Crystal & Symmetry & System & Functional & Remark & Result \\
\hline
SrMgAg₅ & - & slab model of the (100) surface, around 7 angstroms thick, outermost silver swapped out for gold & GGA-PBEsol & - & mean nearest-neighbor separation 2.785 Å; out-of-plane distance between the outermost atoms 5.883 Å; nearest-neighbour distance from a substitution site to the rest of the slab 2.742 Å \\
Sc₄Ir₃ & R-3m, No. 166 & (0001)-oriented surface, film thickness 7.3 Å & r²SCAN & - & mean nearest-neighbor separation 2.720 Å; slab thickness d between the centres of the outermost atoms 5.423 Å; separation of the closest pair of atoms 2.711 Å \\
Fr₂TlAlF₆ & Fm-3m, No. 225 & (1 1 0)-oriented surface, film thickness 6.4 Å & HSE & - & mean nearest-neighbor separation 2.116 Å; slab thickness d between the centres of the outermost atoms 4.804 Å; separation of the closest pair of atoms 1.775 Å \\
YMoN₃ & P2₁/m, No. 11 & (1 1 0)-oriented surface, film thickness 8.9 Å & HSE & - & mean nearest-neighbor separation 1.915 Å; slab thickness d between the centres of the outermost atoms 7.655 Å; separation of the closest pair of atoms 1.718 Å \\
LiCrGe2O6 & C2/c & (001) surface, 10.2 Å film & HSE & - & mean nearest-neighbor separation 1.759 Å; slab thickness d between the centres of the outermost atoms 9.573 Å; separation of the closest pair of atoms 1.674 Å \\
NbS2Br2 & C2/m & sheet, 3 layers & HSE06+D3 & - & mean nearest-neighbor separation 2.374 Å; out-of-plane distance between the outermost atoms 17.42 Å; mean interlayer distance 6.699 Å \\
CaScCu₂Ga₂ & P-3m1, No. 164 & (11-20)-oriented surface, film thickness 8.6 Å & r²SCAN & - & mean nearest-neighbor separation 2.610 Å; slab thickness d between the centres of the outermost atoms 6.578 Å; separation of the closest pair of atoms 2.435 Å \\
AgCuNiSn & Ama2 & (010) surface, 8.9 Å film & r²SCAN & - & mean nearest-neighbor separation 2.559 Å; slab thickness d between the centres of the outermost atoms 7.524 Å; separation of the closest pair of atoms 2.504 Å \\
DyRuAsO & P4/nmm, No. 129 & (1 0 0)-oriented surface, film thickness 4.0 Å & GGA-PBEsol & - & mean nearest-neighbor separation 2.233 Å; slab thickness d between the centres of the outermost atoms 2.654 Å; separation of the closest pair of atoms 2.128 Å \\
Ce2Fe2O3S2 & I4/mmm & (100) surface, 7.8 Å film & GGA-PBEsol & - & mean nearest-neighbor separation 2.171 Å; slab thickness d between the centres of the outermost atoms 6.014 Å; separation of the closest pair of atoms 1.920 Å \\
Ag₈As & I4/mmm, No. 139 & (1 0 0)-oriented surface, film thickness 8.7 Å & r²SCAN & - & mean nearest-neighbor separation 2.788 Å; slab thickness d between the centres of the outermost atoms 7.123 Å; separation of the closest pair of atoms 2.664 Å \\
Sr₂Pt₃Zn₆ & P-62m, No. 189 & (10-10)-oriented surface, film thickness 13.3 Å & r²SCAN & - & mean nearest-neighbor separation 2.634 Å; slab thickness d between the centres of the outermost atoms 11.40 Å; separation of the closest pair of atoms 2.455 Å \\
V₅Mo₂ & C2/m, No. 12 & (1 0 0)-oriented surface, film thickness 13.4 Å & r²SCAN & - & mean nearest-neighbor separation 2.519 Å; slab thickness d between the centres of the outermost atoms 12.35 Å; separation of the closest pair of atoms 2.361 Å \\
La₂O & P4/mmm, No. 123 & (1 1 0)-oriented surface, film thickness 5.1 Å & r²SCAN & - & mean nearest-neighbor separation 2.529 Å; slab thickness d between the centres of the outermost atoms 2.841 Å; separation of the closest pair of atoms 2.508 Å \\
ordered PbSe₀.₆Te₀.₄ & Immm, No. 71 & (0 1 0)-oriented surface, film thickness 9.4 Å & HSE & - & mean nearest-neighbor separation 3.050 Å; slab thickness d between the centres of the outermost atoms 6.471 Å; separation of the closest pair of atoms 2.944 Å \\
CaLa₂Cu₂O₆ & I4/mmm, No. 139 & (1 0 1)-oriented surface, film thickness 7.4 Å & r²SCAN & - & mean nearest-neighbor separation 2.104 Å; slab thickness d between the centres of the outermost atoms 6.917 Å; separation of the closest pair of atoms 1.881 Å \\
ScZr4Cu & P4/mmm & (110) surface, 4.5 Å film & r²SCAN & - & mean nearest-neighbor separation 2.793 Å; slab thickness d between the centres of the outermost atoms 2.179 Å; separation of the closest pair of atoms 2.597 Å \\
CaHgSn & - & slab model of the (10-10) surface, around 8 angstroms thick, outermost mercury swapped out for gold & GGA-PBEsol & - & mean nearest-neighbor separation 2.844 Å; out-of-plane distance between the outermost atoms 7.249 Å; nearest-neighbour distance from a substitution site to the rest of the slab 2.694 Å \\
InGa2P3 & C2/m & (100) surface, 17.9 Å film & HSE & - & mean nearest-neighbor separation 2.334 Å; slab thickness d between the centres of the outermost atoms 16.95 Å; separation of the closest pair of atoms 2.193 Å \\
Cr₄N & Fdd2, No. 43 & (0 1 0)-oriented surface, film thickness 4.6 Å & GGA-PBEsol & doubtful & mean nearest-neighbor separation 1.914 Å; slab thickness d between the centres of the outermost atoms 3.881 Å; separation of the closest pair of atoms 1.859 Å \\
Mg₅Au₆Ga & Immm, No. 71 & (0 0 1)-oriented surface, film thickness 13.9 Å & r²SCAN & - & mean nearest-neighbor separation 2.770 Å; slab thickness d between the centres of the outermost atoms 11.77 Å; separation of the closest pair of atoms 2.727 Å \\
LaGe & Cmcm, No. 63 & (1 0 0)-oriented surface, film thickness 4.5 Å & r²SCAN & - & mean nearest-neighbor separation 2.758 Å; slab thickness d between the centres of the outermost atoms 3.516 Å; separation of the closest pair of atoms 2.513 Å \\
CsCaSbCl₆ & P312, No. 149 & (11-20)-oriented surface, film thickness 14.0 Å & HSE & - & mean nearest-neighbor separation 2.690 Å; slab thickness d between the centres of the outermost atoms 13.33 Å; separation of the closest pair of atoms 2.434 Å \\
InGa₂Al₂P₅ & I-4m2, No. 119 & (1 0 0)-oriented surface, film thickness 3.9 Å & GGA-PBEsol & - & mean nearest-neighbor separation 2.312 Å; slab thickness d between the centres of the outermost atoms 3.150 Å; separation of the closest pair of atoms 2.286 Å \\